First-principles data

N_O near the SiO₂/GaN heterointerface on the polar faces, 2.6 Å into the amorphous SiO2 from interface 2, the N face, (000-1), of GaN against SiO2, at a site bonded to 2 Si, Fermi level at the VBM of GaN, against N2 molecules and O2 molecules | HISS (remark: one site in one model; not checked against measurements) | E^f (q = +1) 3.70 eV | E^f (q = 0) 5.14 eV | E^f (q = -1) 7.78 eV
glassy Ga₂O₃, O atom (bonded to 3 Ga; 2.92 Å from the defect) at an O vacancy (charge 0; the missing O was bonded to 3 Ga; nearest metals Ga at 1.7 Å, Ga at 1.7 Å, Ga at 2.1 Å, Ga at 3.1 Å and Ga at 3.2 Å) | LAK on r²SCAN geometries (remark: such values missed their lab check; a learned potential made the glass; the sign means little, as η is near 1) | ¹⁷O quadrupole coupling C_Q (eQV_zz/h) -4.92 MHz
4-atom Mn cluster on θ-TaN(0001) with a full layer of NH in the sites of the next N, lowest-energy flat-lying configuration | PBEsol (remark: an idealized termination) | shortest Mn-Mn bond length in the cluster 2.28 Å | distance to the nearest surface N atom 1.86 Å | overall charge state of the cluster from Bader charge analysis 2.40 e | sum of the Hirshfeld spin moments of the cluster atoms 3.5 μ_B | cluster–substrate binding energy excluding the relaxation of the detached cluster (positive = bound) 7.38 eV
hydroxylated (101) surface of α-cristobalite SiO₂, 4.9 OH nm⁻², all single silanols, reaction O-Ni(iPr-amd)* + H2O + H2O → O-Ni(OH)* + HiPr-amd + H2O (co-reactant's ligand exchange; following O-H* + Ni(iPr-amd)2 → O-Ni(iPr-amd)* + HiPr-amd; the grafted Ni is bonded to one O and one OH of the surface; iPr-amd = N,N'-diisopropylacetamidinato), slab model with a 1.63 nm² lateral cell | RPBE//r²SCAN+rVV10 (remark: r2SCAN+rVV10 missed its lab check on barriers; a higher saddle may lie on the way; a spin crossing wasn't calculated; the reference surface isn't in its lowest form; the reference surface relaxed to a lower form) | forward reaction barrier from the adsorbed state 0.53 eV | transition state energy with respect to the isolated reactants -0.40 eV | energy barrier of the reverse surface reaction, from adsorbed products 0.38 eV | ΔE‡_overall, largest rise from any state to a subsequent one, desorption step included 0.71 eV
c-BN, C-vacancy pair (C_{B}–V_{B}), charge -1, spin 1/2, about Cs symmetry, nucleus: B with 4 N at 1.51 to 1.59 Å, 1.51 Å from the atom with the most spin | r²SCAN on HSE06 geometries | nuclear quadrupole coupling constant of ¹¹B 0.53 MHz | spin density integrated over the atom's Voronoi cell -0.010 electrons
SiH₂I₂/Si-terminated TaSi₂(101̄2) with an F precoverage of 15.7 nm⁻², slab area 1.53 × 10⁻¹⁴ cm² per cell | RPBE//rev-vdW-DF2 (remark: the same calculation in rev-vdW-DF2 missed its lab check on clean surfaces; the surface itself rearranges; it may split as it lands; an adsorbed state may be short-lived; the layer has a lower arrangement that the search missed; the search may have missed a lower arrangement of the layer; may include a further rebuilding of the surface; it binds differently on the clean surface) | E_ads − E_ads(clean surface), positive if weaker 0.18 eV
reaction Rh(MeCp)(chd)(g) + 6 NH3(g) → Rh(s) + C6H6(g) + 6 HCN(g) + 21/2 H2(g), chd: 1,3-cyclohexadiene | ωB97M(2) with measured sublimation enthalpies (remark: the same calculation in ωB97M-V missed its lab check) | reaction enthalpy ΔH at T = 298 K 10.40 eV
Si, Se-F pair (Se_{Si}–Fᵢ), charge 0, spin 1/2, about Cs symmetry, nucleus: Si with 4 Si at 2.36 to 2.37 Å, 5.83 Å from the atom with the most spin, mean of 6 alike | HSE06 (remark: probably depends on the cell's size; sensitive to the k-mesh) | spin density integrated over the atom's Voronoi cell 0.006 electrons | net s-electron spin within the atom's projector augmented-wave sphere 0.002 electrons | atomic p spin population ρp (PAW sphere) 0.001 electrons
Σ = 9 (221)[11̄0] symmetrical tilt boundary in fcc Au, elongated normal to the grain boundary at 0 K with transverse dimensions constrained, 76-site bicrystal of least width 5.8 Å, boundaries separated by 13 Å, 450 eV plane-wave cutoff, strain based on the clean bicrystal's length, positive values tensile | PBEsol (remark: not fully relaxed) | σn at ε = 18% 9.1 GPa
In1 Sb1, Ba replacing In (Ba_{In}) | r²SCAN+rVV10 | Q_Bader(Ba), q = +1 1.30 e
α-Al2O3 in R-3c, Ga on Al's site next to a vacancy of Al, charge -1, spin 1, about C1 symmetry, nucleus: O with 3 Al at 1.87 to 1.99 Å, with the most spin | PBEsol on HSE06 geometries | isotropic ¹⁷O HFCC -12.6 MHz | ¹⁷O anisotropic HFCC A_aniso (A∥ = A_iso + 2A_aniso) -42.4 MHz | ¹⁷O CQ -7.65 MHz | spin density integrated over the atom's Voronoi cell 0.555 electrons
gas-phase protolysis Ti(CH3)2Cp2 + HCl → Ti(CH3)2CpCl + CpH | r²SCAN-D4//ωB97X-D3(BJ) (remark: the same calculation in ωB97M-V missed its lab check on activation energies; a lower saddle may exist) | activation enthalpy at 298 K relative to the separated reactants on the singlet surface 116.8 kJ/mol
non-crystalline In–Ga–Zn oxide with [In]:[Ga]:[Zn] = 3:2:1, O atom (bonded to 2 In, 1 Ga and 1 Zn; 3.35 Å from the defect) at interstitial H (charge +1; as a hydroxyl; nearest metals In at 2.4 Å, In at 2.6 Å, Ga at 3.0 Å, In at 3.1 Å and In at 3.3 Å) | LAK on r²SCAN geometries (remark: such values missed their lab check; a learned potential made the glass) | ¹⁷O quadrupole coupling C_Q (eQV_zz/h) -2.86 MHz
sublimation 1/2 Ca2(C9H21N2O)2(hmds)2(s) → CaC15H39N3OSi2(g) (C9H21N2O has SMILES CCC([O-])(CN(C)C)CN(C)C), molecular crystal, space group Pbca, 4 formula units per primitive cell, hypothetical packing copied from the Sr analogue | r²SCAN+rVV10//rev-vdW-DF2 (remark: the same calculation in rev-vdW-DF2 missed its lab check on differences between like compounds) | static sublimation energy without vibrational contributions 219.9 kJ/mol | sublimation enthalpy at 298 K from the static energy with a −2RT correction 214.9 kJ/mol
gaseous Y(SiH3)Cp2 | ωB97X-D3(BJ) | dipole moment 4.66 D
GaN(0001) covered with ¾ Cl per top-layer Ga, one impact of a neutral 25 eV Ar atom, impinging normally, impact parameters 1.42 Å (Cl, 1.8 Å above the top) and 0.16 Å (Ga, 0.1 Å below the top), slab 0 K | r²SCAN molecular dynamics (remark: one trajectory, not a mean) | max. recoil KE of any Cl slab atom 6.17 eV